Calculated properties

Calculations on SnPbSeTe (space group Pmn21) with rVV10 yield a computed bandgap energy of 0.54 eV. With hybrid DFT (HSE06), we obtain for tetragonal GaAu2Y3 (space group No. 123) (+0.75% strain applied along the [100] axis) (remark: without LO-TO splitting) a highest optical phonon frequency at Γ of 173 cm⁻¹.